DFT results

Task: estimate the TASK result for interstitial oxygen near the SiO₂/Si(111) heterointerface (distance to interface 2 = 5.6 Å, in a-SiO₂, CN(Si) = 2 at q = 0, CN(Si) = 2 at q = -2) (remark: one site in one model; one charge is only metastable; the defect moves or rebonds away from this site; its depth differs with its charge; the same calculation in HSE06 missed its lab check).
Answer: (0/-2) charge transition level above the Si VBM -0.46 eV and (-1/-2) charge transition level above the Si VBM -0.43 eV

Q: What does r²SCAN give for yttrium replacing silicon in TiSi₂ in Fddd (remark: not checked against measurements)?
A: The dissolution energy of Y with elemental bulk Y and Si as reference states is 2.30 eV.

Task: estimate the ωB97M-V/SMD//B3LYP-D4 result for the reaction of H₃O⁺(aq) with the InN model cluster In(OH)₂(H₂O)-NHIn(OH)₂(H₂O) that hydrolyzes the In–N bond (3 extra explicit H2O, [etchant] = 1 M, hydrolysis pathway) (remark: this method missed its lab check; the metal has fewer neighbors than in many solids, so may react far more easily than its film; the metal may hold too few waters; ωB97M-V's barriers on metals are below measured ones; forms with a further bridge, which can be much lower, were left out).
Answer: gas-phase electronic contribution to ΔG‡ at 25 °C 92.8 kJ mol⁻¹, ΔΔG‡_solv (continuum model, 25 °C) -7.3 kJ mol⁻¹, zero-point energy contribution to the Gibbs free energy of activation at 25 °C -5.5 kJ mol⁻¹, thermal enthalpy term ΔH‡_therm of the Gibbs energy of activation at 25 °C 1.0 kJ mol⁻¹ and −TΔS‡ at 25 °C -2.8 kJ mol⁻¹

Task: estimate the PBEsol at r²SCAN's lattice result for B on Ga's site next to interstitial N in wurtzite GaN in P63mc (charge +1, Cs symmetry, local vibrational mode: the 2nd highest of 8).
Answer: harmonic vibrational wavenumber 798 cm⁻¹

Q: What does DD-r²SCAN give for the magnesium vacancy in MgO (net magnetization 3 μB (q = +1), 2 μB (q = 0)) (remark: such values missed their lab check)?
A: The luminescence band width at 0 K for capture of an electron by the defect with charge +1 is 0.67 eV.

Q: What does rev-vdW-DF2//r²SCAN+rVV10 give for the reaction Mn* + Cl* + iPrOH(g) → Mn(OiPr)* + HCl(g) at a top Mn atom (originally bonded to 5 Cl) on MnCl₂ (10-14) surface (1.58 nm² surface cell) (remark: not checked against measurements)?
A: The energy of reaction for ligand uptake is 0.49 eV.

Q: What does BEEF-vdW on rev-vdW-DF2 geometries give for an ordered monolayer of the carboxylic acid C9H18O2 (R-COOH → RCOO* + ½ H2, R = octyl) on clean β-Mo₂N(001) (coverage 3.69 molecules nm⁻², 2 per surface cell) (remark: not checked against measurements; r2SCAN+rVV10's magnetism here may be an artefact)?
A: The substrate workfunction (WF) before SAM deposition is 4.06 eV.

Q: What does HSE give for a Ge vacancy near the interface of HfO2 on Ge(001) (1.8 Å into the Ge from interface 1, the upper (001) face of Ge against HfO2, at a site bonded to 4 Ge) (remark: one site in one model)?
A: The net spin polarization N↑ − N↓ in charge state -4 is 0.00 μB and the d(Ge–Ge), shortest across the vacancy in the -4 charge state is 2.77 Å.

Task: estimate the HSE result for osmium replacing aluminum in alpha-Al₂O₃ (charge +2, spin 3/2, about C3 symmetry, nucleus: O with 4 Al at 1.79 to 1.98 Å, 3.81 Å from the atom with the most spin, mean of 3 alike).
Answer: isotropic ¹⁷O HFCC -1.13 MHz, anisotropic part b of the ¹⁷O hyperfine interaction (A∥ = a_iso + 2b) -0.45 MHz, nuclear quadrupole coupling constant of ¹⁷O 2.27 MHz, EFG asymmetry (Vxx − Vyy)/Vzz 0.47, Voronoi spin population of the atom 0.005 electrons and p-orbital spin population in the atom's PAW sphere 0.004 electrons

Task: estimate the harmonic transition-state theory on optB88-vdW//rev-vdW-DF2 result for the reaction CF3C(O)CO* → CF3CO* + CO* on Ir(100) (remark: the same calculation in rev-vdW-DF2 missed its lab check on barriers).
Answer: log10 of the forward rate constant in s⁻¹ at 200 °C 12.4, log10 of the forward rate constant in s⁻¹ at 300 °C 12.6, log10 of the forward rate constant in s⁻¹ at 400 °C 12.7 and 300 °C reverse rate constant per site at unit coverages, log10(k/s⁻¹) -2.3

Q: What does r²SCAN+rVV10 give for a metal-ferroelectric-metal stack of (001)-oriented P4mm PbZr₀.₅Ti₀.₅O₃ and Ir(001) electrodes at zero bias (17 cation planes thick, ending in (Zr,Ti)O2, ordered alloy, fcc Ir strained to fit the film, abrupt single-domain model, planes counted from the interface that the polarization points away from) (remark: not checked against measurements)?
A: The N(EF) in cation plane 1 is 0.049 per eV per cation, the N(EF) in cation plane 2 is 0.0031 per eV per cation, the N(EF) in cation plane 3 is 0.00066 per eV per cation, the N(EF) in cation plane 4 is 0.00013 per eV per cation, the N(EF) in cation plane 5 is 2e-05 per eV per cation and the N(EF) in cation plane 6 is 7.9e-06 per eV per cation.

Q: What does RPBE//rev-vdW-DF2 give for the splitting of CH₃C(CH₂)N* into CH₃CN* and CH₂* on the silicon-terminated (111) face of CoSi₂ already carrying 5.4 adsorbed nitrogen atoms per square nanometer (surface cell area 1.12 nm²) (remark: the surface itself rearranges; the layer has a lower arrangement that the search missed; the barrier may be too high, as the path starts above the reactants' lowest state; may include a further rebuilding of the surface; the layer is metastable)?
A: The forward barrier Ea,fwd, referenced to the adsorbed reactant is 2.44 eV.

Task: estimate the optB88-vdW//rev-vdW-DF2 result for the reaction COOH* → CO* + OH* on Si-terminated HfSi(210) (axes b < c < a) (remark: the same calculation in rev-vdW-DF2 missed its lab check).
Answer: forward barrier Ea,fwd, referenced to the adsorbed reactant 0.18 eV

Task: estimate the RPBE ΔSCF on r²SCAN+rVV10 geometries result for a Cl atom (bonded to Hf, and to Cu of the surface; one of 4 alike) of intact adsorbed HfCl4 on clean Cu(100) (coverage 0.99 × 10¹⁴ cm⁻²) (remark: not checked against measurements).
Answer: ΔBE(Cl 2p3/2) vs. Cl bonded to Hf in HfCl₄(g) (adsorbate-free surface work function Φ added) -2.90 eV

Task: estimate the ωB97X-D3(BJ) result for the IrClF₅ + HCl → IrCl₂F₄ + HF protolysis transition state in the gas phase (quartet path, step 2 of 2).
Answer: r(Ir–F) of the scissile bond 2.66 Å, Mayer bond order of the reaction's scissile Ir–F bond 0.14, r(H–Cl) of the scissile bond 3.78 Å, Mayer bond order of the reaction's scissile H–Cl bond 0.00, Ir–Cl separation for the bond created by the reaction 3.06 Å and MBO(Ir–Cl) for the bond formed during the reaction 0.16

Task: estimate the LAK result for interstitial O in a stack of monoclinic HfO₂(010) between TiN(001) electrodes with 7.5 extra O per nm² (monoclinic HfO₂ side of interface 1, 5.5 Å from the outer electrode plane, sheet density 9.4×10¹³ cm⁻²) (remark: one site in one model; includes a wider rearrangement of the stack; a lone defect's would differ; only one void was searched; not checked against measurements).
Answer: defect formation energy for electrons exchanged with the electrode Fermi level, with respect to O₂ molecules -0.58 eV

Q: What does r²SCAN+rVV10 give for initially clean In₀.₅Ga₀.₅As(110) after adsorption of 11.0 Cl atoms per nm² (1.46 nm² surface cell) (remark: a rebuilt layer, which a real surface needn't reach; from a provisional projection; the alloy is an ordered stand-in)?
A: The mean ICOHP of the intact Ga–As back bonds before modification, for surface Ga bonded to 2 Cl of the added atoms is -5.36 eV and the mean ICOHP of the intact Ga–As back bonds after modification, for surface Ga bonded to 2 added Cl is -4.83 eV.

Q: What does LDA on PBEsol geometries give for Ti randomly substituted for Ta in Ta in Im-3m (12.0 for every 100 atomic sites of the perfect crystal)?
A: The N(EF) is 1.4 states/(eV atom).

Task: estimate the PBEsol (partly with r²SCAN force constants) + T-matrix and Boltzmann transport result for manganese replacing aluminum in AlSb (net charge: -1, unpaired electrons: 5, free-carrier scattering omitted) (remark: the same calculation in r2SCAN missed its lab check on dopants that give free carriers; the defect's scattering is probably a little low; leaves out scattering by the defect's spin or reorientation).
Answer: 300 K lattice thermal conductivity at a defect density of 1E17 cm-3 40.7 W/(m K), lattice thermal conductivity κL (300 K, 1e18 defects/cm³) 40.3 W/(m K), lattice thermal conductivity at 300 K for a defect concentration of 1 × 10¹⁹ cm⁻³ 36.8 W/(m K), phononic thermal conductivity at 300 K with 1 × 10²⁰ defects per cubic centimeter 24.1 W/(m K) and phonon heat conductivity for 1 × 10²¹ defects per cubic centimeter at 300 K 10.2 W/(m K)

Task: estimate the RPBE on r²SCAN geometries result for an Na atom dissolved interstitially in amorphous Ru₅₀Ti₅₀ (largest interstitial voids as initial sites, relaxed, arithmetic mean over sites) (remark: the same calculation in r2SCAN missed its lab check; a learned potential made the glass; single hops understate the barrier to diffusion).
Answer: migration barrier of the lowest-energy single hop, relative to its starting site 0.69 eV

Q: What does r²SCAN give for the Cu-C pair (Cu on Ru's site and interstitial C) in Ru in P63/mmc (96-site supercell, 3.31 Å apart, sharing 3 host neighbours, C beside 6 Ru)?
A: The minimum C-Ru distance is 1.99 Å.

Task: estimate the ωB97M-V/C-PCM//B3LYP-D4 result for Si–Ge bond oxidation by peracetic acid in water (Si(OH)₂F–GeH₃ cluster model of SiGe) (3 extra explicit H2O, [etchant] = 1 M, multistep oxidation pathway) (remark: this method missed its lab check; ωB97M-V's barriers for Ge and SiGe are far above those from measured etch rates).
Answer: Gibbs free energy of activation ΔG‡ at 25 °C for the greatest climb from the reactants or any previously reached minimum 71.7 kJ mol⁻¹ and log10 of the Eyring rate constant per bond (s⁻¹) at 25 °C and 1 M etchant 0.2

Task: estimate the optB88-vdW on rev-vdW-DF2 geometries result for an ordered monolayer of the amine C18H39N (R-NH2 → RNH2*, R = octadecyl) on clean Au(111) (coverage 4.58 molecules nm⁻², 1 per surface cell) (remark: not checked against measurements; without the herringbone reconstruction).
Answer: grafting energy per molecule from the vapour onto the ungrafted surface (favourable when negative) -2.56 eV

Q: What does BEEF-vdW on rev-vdW-DF2 geometries give for an ordered monolayer of the carboxylic acid C12H22O2 (R-COOH → RCOO* + H*, R = undec-10-enyl, H* on a surface anion) on bare rutile TiO₂(110) (coverage 5.23 molecules nm⁻², 2 per surface cell) (remark: not checked against measurements; sensitive to the slab's thickness; not every molecule is bonded to the surface; protons moved, so the layer isn't quite the equation's product)?
A: The grafting energy per molecule from the vapour onto the ungrafted surface (favourable when negative) is -1.57 eV.